## HfO2 in P3121
B3LYP results
calculated band gap: 6.23 eV
experiment: HfO2 (monoclinic, P21/c): band gap 5.8 eV

## Cd2Sn2SSe3 in R3m, +2% biaxial strain in the (10-10) plane
LDA results
calculated band gap: 0.00 eV

## wurtzite ZnO in P63mc, -0.75% biaxial strain in the (0001) plane
HSE06@PBE results
calculated band gap: 2.45 eV
experiment: unstrained ZnO (P63mc): band gap 3.37 eV (300 K)

## Cd₃Mg₅S₈ in P4̄, +1% axial strain along [100] at fixed cross-section
HSE06@PBE results
calculated band gap: 3.43 eV